First-principles data

Formula & Symmetry & Case & Theory & Remark & Result \\
\hline
the reaction TaI5* + SiI3* → TaI4* + SiI4* on Si-terminated TaSi2(10-12) & - & - & RPBE//rev-vdW-DF2 & close to its periodic image, so may depend on the cell's size; a lower path, on which other bonds change too, may exist; the barrier may be far too high, as the path may not begin at the reactant's lowest pose; further bonds break past the saddle & activation barrier from reactants adsorbed at infinite separation 0.90 eV \\
Si$_{2}$ON$_{2}$ & Cmc2$_{1}$ & point defect Ta$_{\mathrm{i}}$ & DD-RSH-CAM & a lower state may be missing; spin-orbit coupling matters here, and is left out; less sure for a partly filled d or f shell; the carriers may be the host's own; a charge may not be stable; the host's gap may be too wide; this method missed its lab check & transition level ε(4+/3+) measured from the VBM 0.70 eV; transition level ε(4+/3+) measured down from the CBM 7.41 eV \\
WSi$_{2}$ & I4/mmm & vacancy-mediated migration of nickel, on Si's site, paired with a vacancy of Si & r2SCAN & - & Bader charge on Ni at the saddle point -0.06 e; Ni magnetic moment at the saddle point 0.75 μ_B; relaxation volume ΔV$_{rel}$ at the transition state -1.2 Å3; minimum Ni-Si distance at the transition state 2.42 angstrom; minimum Ni-W distance at the transition state 2.48 angstrom \\
W on Ga's site with added H near the interface of amorphous SiO2 on amorphous InGaZnO4 & - & 6.1 Å into the amorphous InGaZnO4 from interface 1 & TASK & one site in one model; the glass itself may hold the carrier; the passivant doesn't stay bonded at the defect; includes a wider rearrangement of the stack; an unsure charge correction; the same calculation in HSE06 missed its lab check & +4/+3 CTL referenced to the VBM of amorphous InGaZnO$_{4}$ 1.86 eV; +3/+2 CTL referenced to the VBM of amorphous InGaZnO$_{4}$ 1.87 eV \\